Calculated properties

BaSrCaReS6 [I-4, tetragonal]
functional: DFT (PBEsol)
volume: 23.3 Å³ per atom

TiVGe4 [F222, orthorhombic]
functional: SevenNet-l3i5 (machine-learned potential)
volume: 15.5 Å³ per atom

ordered ScAl0.5Ga1.5 [R-3m, rhombohedral]
functional: DFT (PBEsol)
volume: 17.0 Å³ per atom

LaNiSnH2 [P63/mmc, hexagonal]
functional: MACE-MPA-0 (machine-learned potential)
volume: 14.9 Å³ per atom